{"compound": "MoSeCl", "space_group": "No. 2", "system": "H_i defect", "method": "the study of a defect (r2SCAN+rVV10, against HSE06's band edges)", "E_form (mid-gap Fermi level, growth conditions favoring the defect) [eV]": 2.18}
{"compound": "HgK2SiTe4", "space_group": "No. 121", "method": "r2SCAN+rVV10", "total magnetic moment per atom [μ_B/atom]": 0.00}
{"compound": "Mg17Sb4Te11", "space_group": "No. 44", "method": "HSE06", "calculated energy band gap [eV]": 2.45}
{"compound": "infinite-layer FeSrO2", "method": "r2SCAN+U", "incompressibility [GPa]": 116}
{"compound": "Ca3SiBr2", "space_group": "I4/mmm", "method": "r2SCAN+rVV10", "total magnetic moment per atom [μ_B/atom]": 0.00}
{"compound": "InZrB", "space_group": "No. 166", "method": "r²SCAN", "average volume per atom [Å³ per atom]": 16.5}
{"compound": "Pt5FeMn2 (1 1 3)", "space_group": "No. 123", "method": "r²SCAN", "work function φ [eV]": 4.89}
{"compound": "MgK2SiS4", "space_group": "No. 132", "method": "r2SCAN+rVV10", "remark": "with most of the surface rearranged", "crystal elongation from the Wulff construction": 1.36, "Wulff shape flatness": 1, "dominant facet family's share of the equilibrium crystal shape (ECS) area [%]": 52, "area-averaged γ of the equilibrium crystal shape (ECS) [J/m2]": 0.41, "formation energy of a 5 nm nanoparticle [eV per atom]": -1.251, "particle sphericity from the Wulff construction": 0.88}
{"compound": "RbBa4Nb13O22", "space_group": "I4mm", "method": "r²SCAN", "theoretical density [g/cm^3]": 6.64, "decomposition energy ΔE_d (compound minus competing phases) [meV per atom]": 25, "total DOS at the Fermi energy [per eV per atom]": 0.17}
{"compound": "Au4Ge5P3", "space_group": "No. 1", "method": "r²SCAN", "theoretical density [g/cm^3]": 8.34, "decomposition energy ΔE_d (compound minus competing phases) [meV per atom]": 42, "cohesive energy [eV per atom]": 3.70, "total DOS at the Fermi energy [per eV per atom]": 0.23}
{"compound": "Al2Sr3Li2ON4", "space_group": "No. 14", "method": "r²SCAN", "theoretical density [g/cm^3]": 4.12, "decomposition energy ΔE_d (compound minus competing phases) [meV per atom]": 45, "cohesive energy [eV per atom]": 4.53}
{"compound": "ReInMnO7", "space_group": "No. 147", "method": "r2SCAN+U+rVV10", "average volume per atom [Å³ per atom]": 12.9}
{"compound": "Pd2CuAg", "space_group": "P4/mmm", "method": "r2SCAN+rVV10", "average volume per atom [Å³ per atom]": 14.4}
{"compound": "AlGaN2", "space_group": "No. 26", "method": "r²SCAN", "total magnetic moment per atom [μ_B/atom]": 0.00}
{"compound": "Sr2BO8H4P", "space_group": "No. 82", "method": "HSE06", "calculated energy band gap [eV]": 7.51}
{"compound": "α-Ti2O3 (11-20)", "method": "PBEsol", "γ_surf [J/m2]": 1.43}